When Ni5AlP2 [Immm] is calculated with DFT-r2SCAN, the CIELAB lightness L* is 78, the CIELAB red-green coordinate a* is 1, the b* is 10 and the metric chroma C*ab is 10.

We ran DFT-r2SCAN on Ba4O12Ru3Sm [Cm] and found that its electron band mass is 4.10 m0.

We ran DFT-r2SCAN on ClCsO5SeU [P21/c] and found that its mean Cs Bader volume is 38.3 Å3, its mean U Bader volume is 14.9 Å3, its mean Se Bader volume is 18.0 Å3, its mean Cl Bader volume is 35.6 Å3 and its mean O Bader volume is 17.3 Å3.

We ran DFT-r2SCAN on Pd2ScZr2 [P4/mbm] and found that its mean Sc Bader volume is 14.7 Å3, its mean Zr Bader volume is 16.6 Å3 and its mean Pd Bader volume is 25.6 Å3.

When NiCu5Zn4 [P4/mmm] is calculated with DFT-r2SCAN, the unscreened intraband plasma energy is 7.78 eV, the minimum unscreened ħω_p over polarizations is 7.55 eV, the lowest plasmon energy is 13.51 eV, the plasmonic quality factor −ε1/ε2 at 633 nm is 2.1, the total solar absorptance of an opaque surface is 21 % and the visible light transmission (VLT) through a 10 nm film is 40 %.

We ran r2SCAN+U on GaGeMoO6 [P42nm] and found that its in-plane (ab) hole effective mass is 3.0 m0 and its mh* along c is 3.8 m0.

We ran DFT-r2SCAN on platinum digermanide [Pnnm] and found that its σ_abs/V for a small spherical nanoparticle in water at λ = 400–700 nm is 8.0 μm²/μm³ and its σ_abs/V for a small spherical nanoparticle in water at λ = 700–1350 nm is 6.8 μm²/μm³.

We ran DFT-r2SCAN on FeTi8V2 [C2/m] and found that its saturation magnetisation μ_0M_s is 0.049 T and its spin polarisation at the Fermi level is 23 %.

We ran DFT-HSE06 on Y7SiSe5 [Cmcm] and found that its calculated VBM–CBM gap is 0.00 eV.

When BeFeGe2O6 [C2/c] is calculated with r2SCAN+U shifted to the HSE06 gap, the static index of refraction (electronic only) is 1.79, the ion-clamped dielectric constant is 3.21, the index of refraction n for 589 nm light is 1.82, the long-wavelength birefringence is 0.016, the birefringence value (Δn) at λ = 589 nm is 0.018 and the Abbe no. is 41.

When hafnium pyroarsenate [C2/c] is calculated with DFT-r2SCAN, the absolute value of eQV_zz/h at the arsenic nucleus is 75.7 MHz and the maximum arsenic nuclear quadrupole resonance (NQR) frequency is 38.0 MHz.

We ran DFT-r2SCAN on Hg2Tl6Sb [P-62m] and found that its Hg 5d orbital occupancy per atom is 9.9, its centroid of the occupied Hg 5d PDOS (EF = 0) is -7.38 eV, its Tl 6s orbital occupancy per atom is 1.7, its centroid of the occupied Tl 6s PDOS (EF = 0) is -5.80 eV, its Tl 6p orbital occupancy per atom is 1.5 and its centroid of the occupied Tl 6p PDOS (EF = 0) is -3.30 eV.